DFT results

PBEsol gives Mn$_2$PI (space group Cm, no. 8) a total magnetic moment per atom of 0.00 μB per atom.
AM05 predicts that TiPtAl$_2$ (space group Fm$\bar{3}$m, no. 225) (+0.5% axial strain in the [110] direction) has a total magnetic moment per atom of 0.50 μB per atom.
RPBE predicts that CdMnSe$_2$ (space group I$\bar{4}$2d, no. 122) has a total magnetic moment per atom of 0.00 μB per atom.
PBE predicts that ReMnAl$_2$Sn$_2$ (space group P$\bar{4}$m2, no. 115) has a total magnetic moment per atom of 0.45 μB per atom.
LDA gives VSe (space group Cmcm) (at 2 GPa) a total magnetic moment per atom of 0.00 μB per atom.
LDA gives Na$_2$NiAlF$_7$ weberite a total magnetic moment per atom of 0.18 μB per atom. When it is measured, the saturation moment per atom is 0.00755 μB (spontaneous moment, extrapolated to 0 K, magnetisation).
PBEsol gives Co4Mn3Al (space group Im-3m) a total magnetic moment per atom of 1.50 μB per atom.
PBEsol predicts that MnFeCo$_2$Ni$_4$ (space group Pmm2, no. 25) (+1.2% axial strain in the [001] direction) has a total magnetic moment per atom of 1.37 μB per atom.